{"compound": "CaGeSe2", "space_group": "P4/mmm", "method": "DFT (r2SCAN)", "shortest Ca–Se bond length [Å]": 2.90, "shortest Ge–Se bond length [Å]": 2.90}
{"compound": "HfRh2", "space_group": "Pnma", "method": "DFT (r2SCAN)", "Hf 5d partial density of states at the Fermi level per eV per Hf atom": 0.15, "Rh 4d partial density of states at the Fermi level per eV per Rh atom": 0.69}
{"compound": "Cs2CuCdCl6", "space_group": "I4/mmm", "method": "r2SCAN+rVV10", "energy above the hull (EAH) [meV atom⁻¹]": 15, "cohesive energy (E_coh) [eV atom⁻¹]": 3.15, "calculated density [g/cc]": 4.05}
{"compound": "Sc2AlSnC", "space_group": "P4/mmm", "system": "tin-119 Mössbauer spectra", "method": "DFT (r2SCAN)", "δIS (Sn, rel. to CaSnO3 or SnO2) [mm/s]": 1.77, "Sn quadrupole splitting [mm/s]": 1.12, "tin electric field gradient (Vzz) [×10²¹ V/m²]": -13.5, "(Vxx − Vyy)/Vzz at the Sn site": 0.00}
{"compound": "BaRh2Si2", "space_group": "P2_1/c", "method": "DFT (r2SCAN)", "C44 [GPa]": 48.3, "C55 [GPa]": 58.0, "C66 [GPa]": 58.0, "C15 [GPa]": 5.9, "C25 [GPa]": -6.9, "C35 [GPa]": 3.3}
{"compound": "C6H6CoNO3P", "space_group": "P-1", "method": "hybrid DFT (HSE06)", "calculated smallest valence-to-conduction band separation at the same k-point [eV]": 4.05}
{"compound": "Mg2ZrRh4Ge", "space_group": "P4/mmm", "method": "DFT (r2SCAN)", "zirconium electric field gradient (Vzz) [×10²¹ V/m²]": 1.74, "(Vxx − Vyy)/Vzz at the Zr site": 0.00, "magnitude of CQ(Zr) [MHz]": 7.39, "highest Zr NQR frequency [MHz]": 2.22, "rhodium electric field gradient (Vzz) [×10²¹ V/m²]": -2.99, "(Vxx − Vyy)/Vzz at the Rh site": 0.91}
{"compound": "Ca5Sn4", "space_group": "C2/m", "method": "DFT (r2SCAN)", "Fermi-level DOS including spin-orbit effects [per eV per atom]": 0.34}
{"compound": "ZnCoI4", "space_group": "I4_1/a", "method": "r2SCAN+U+rVV10", "ΔEf [eV atom⁻¹]": -0.5}
{"compound": "Cs4U3Si4O17", "space_group": "Cm", "method": "r2SCAN+U", "calculated density [g/cc]": 5.39}
{"compound": "Co3Pt", "space_group": "Pm-3m", "method": "DFT (r2SCAN)", "magnetic moment per atom [Bohr magnetons per atom]": 1.6}
{"compound": "Co3GaN", "space_group": "Pm-3m", "method": "DFT (r2SCAN)", "CIE 1976 lightness": 74, "a* (CIELAB colour)": 2, "CIELAB b*": 6, "C* value in CIELAB color space": 6}
{"compound": "LiGaPo2", "space_group": "I-42d", "method": "r2SCAN shifted to the HSE06 gap with spin–orbit coupling", "index of refraction at 589 nm for light polarized perpendicular to the c-axis": 3.21, "nc(589 nm)": 3.12}
{"compound": "Sr2SnAs2", "space_group": "P4/mbm", "method": "r2SCAN+rVV10", "density of states at the Fermi energy [per eV per atom]": 0.43}
{"compound": "BaPdCuGe2", "space_group": "I-4m2", "method": "DFT (r2SCAN)", "density of states at the Fermi energy [per eV per atom]": 0.56}
{"compound": "La(OH)2I", "space_group": "P2_1/m", "method": "hybrid DFT (HSE06)", "calculated smallest valence-to-conduction band separation at the same k-point [eV]": 4.16, "calculated energy gap including spin-orbit interaction [eV]": 3.82, "calculated lowest direct bandgap including spin-orbit interaction [eV]": 3.82}
{"compound": "SrNiIn2", "space_group": "Cmcm", "method": "DFT (r2SCAN)", "n(Ni 3d) per atom summed over filled states": 9.0, "occupied Ni 3d band centre relative to EF [eV]": -1.48, "n(In 5s) per atom summed over filled states": 1.3, "occupied In 5s band centre relative to EF [eV]": -5.53, "n(In 5p) per atom summed over filled states": 2.5, "occupied In 5p band centre relative to EF [eV]": -2.18}
{"compound": "Pa3TeI7", "space_group": "P3m1", "method": "r2SCAN+rVV10", "average volume per atom [A^3/atom]": 39}
{"compound": "Li3VS4", "space_group": "P-43m", "method": "r2SCAN with spin–orbit coupling", "VB spin splitting [meV]": 0.00, "energy separation of the spin-split conduction bands [meV]": 0.00}
{"compound": "RuOF", "space_group": "P2_1/c", "method": "DFT (r2SCAN)", "free-carrier plasma frequency [eV]": 1.67, "RMS Fermi velocity [×10⁵ m/s]": 2.31, "ρλ [×10⁻¹⁶ Ω m²]": 45.1, "ħω_p,min [eV]": 1.05, "maximum plasma frequency [eV]": 2.41, "best-axis ρλ [×10⁻¹⁶ Ω m²]": 24.6}
{"compound": "Ti2Nb3Zn3", "space_group": "Pmmm", "method": "DFT (r2SCAN)", "logarithmic derivative of the magnetic moment with respect to volume": 13.4, "bulk modulus B [GPa]": 139}
{"compound": "MgHf2Ga9", "space_group": "P4/mmm", "method": "DFT (r2SCAN)", "shortest Hf–Ga bond length [Å]": 2.85, "shortest Ga–Ga distance [Å]": 2.87, "shortest Mg–Ga bond length [Å]": 2.87}
{"compound": "LiAg3Br4", "space_group": "I-42m", "method": "r2SCAN+rVV10 shifted to the HSE06 gap", "direct-transition absorption onset at α = 1 × 10⁴ cm⁻¹ [eV]": 3.09, "calculated blueshift of the absorption onset from the bandgap [eV]": 0.02, "direct-transition absorption onset at α = 10 × 10⁴ cm⁻¹ [eV]": 4.78, "589 nm absorption coefficient due to k-conserving transitions [per μm]": 0.00, "ideal PCE at 0.5 μm absorber thickness (direct transitions only) [%]": 3.5}
{"compound": "SrCu2GaSi", "space_group": "Imm2", "method": "DFT (r2SCAN)", "free-carrier plasma frequency [eV]": 5.10, "RMS Fermi velocity [×10⁵ m/s]": 7.04, "ρλ [×10⁻¹⁶ Ω m²]": 14.5, "ħω_p,min [eV]": 4.51, "maximum plasma frequency [eV]": 5.66, "best-axis ρλ [×10⁻¹⁶ Ω m²]": 13.8}